First-principles data

near-interface arsenic dangling bond (backed by two gallium atoms and one aluminum atom) in a stack of Al$_{2}$O$_{3}$ on arsenic-terminated GaAs(001), 1.0 Å into the GaAs from interface 2, the lower As-terminated (001) face of GaAs against Al2O3, total charge +1, reaction: among the atoms of As-H, a step that breaks As-H and forms As-H and As-As
functional: HISS
remark: one path at one site in one model; a more direct path may be much lower; not checked against measurements
energy of the transition state relative to the neutral passivated site alone and a hole at the valence-band edge of GaAs: 0.97 eV